DFT results

- amorphous InGaZnO4 (cooled at 3 K/ps), Ga atom (bonded to 5 O; to 6 O without the defect; 2.06 Å from the defect) at an O vacancy (charge 0; the missing O was bonded to 2 In, 1 Ga and 1 Zn; nearest metals Zn at 1.5 Å, In at 1.9 Å, Ga at 2.1 Å, In at 3.0 Å and Ga at 3.6 Å): r²SCAN (remark: not checked against measurements; a learned potential made the glass; includes a lasting rearrangement of the glass; with the core hole its sign may differ) initial-state gallium 1s core-electron binding energy minus its mean value in the film without defects 0.39 eV, defect-induced initial-state shift in the Ga 1s binding energy of the same atom 0.29 eV